| Compound | Case | Method | Remark | Transition level above valence band of amorphous Y2O3 (+1/0) [eV] | Transition level below conduction band of amorphous Y2O3 (+1/0) [eV] | Transition level above valence band of amorphous SiO2 (+1/0) [eV] | Transition level below conduction band of amorphous SiO2 (+1/0) [eV] |
|---|---|---|---|---|---|---|---|
| V_O near the a-Y2O3/a-SiO2 interface | at a depth of 1.7 Å in amorphous Y2O3 from interface 1, 4-fold coordinated by Y | HSE06 hybrid DFT | one site in one model; a metastable level; this method missed its lab check | 3.88 | 1.27 | 5.36 | 2.11 |